First-principles data

NbWMo6 (P4/mmm, no. 123); r²SCAN; density of states within about 0.4 eV of the Fermi level: 0.469 states/eV per atom
Ru2RhCoAl4 (R-3m); SG4; density of states within about 0.4 eV of the Fermi level: 0.550 states/eV per atom
V2RhGa (I4/mmm, no. 139), point defect In_Ga, 1 in 8; HSE06; density of states within about 0.4 eV of the Fermi level: 0.409 states/eV per atom
Zr5Ti2N7 (I4/mmm, no. 139), point defect Ta_Zr (site 2 of 3), 20% Ta; vdW-DF3-opt2; density of states within about 0.4 eV of the Fermi level: 0.415 states/eV per atom
Zr2Ti2CrN5 (R3m, no. 160); PBEsol; density of states within about 0.4 eV of the Fermi level: 0.368 states/eV per atom; spin polarisation near the Fermi level: -4.10 %; largest spin moment on one atom: 1.907 μB
CaCoGa4 (P21/m), neutral Ca vacancy, 24-atom cell; r2SCAN+rVV10; density of states within about 0.4 eV of the Fermi level: 0.550 states/eV per atom
CuPS (Pnma), neutral S-on-P antisite, 24-atom cell; LDA; density of states within about 0.4 eV of the Fermi level: 0.126 states/eV per atom
CoSn2 (I4/mcm), Cu substituting for Co, 1 in 8; OFR2; density of states within about 0.4 eV of the Fermi level: 0.520 states/eV per atom
ordered Ta7Si0.5Ge0.5 (Cmmm, no. 65); r2SCAN+rVV10; density of states within about 0.4 eV of the Fermi level: 0.891 states/eV per atom
Ta2AlC MAX phase (P6_3/mmc, no. 194), point defect Pb_Al, 1 in 8; HSE06; density of states within about 0.4 eV of the Fermi level: 0.278 states/eV per atom
Pd3In (Pm-3m), Be substituting for Pd, 1 in 24; HSE06; density of states within about 0.4 eV of the Fermi level: 0.343 states/eV per atom
Cu3Au-type Ni3Sn, point defect Ti_Sn, 25% Ti; r2SCAN+rVV10; density of states within about 0.4 eV of the Fermi level: 0.699 states/eV per atom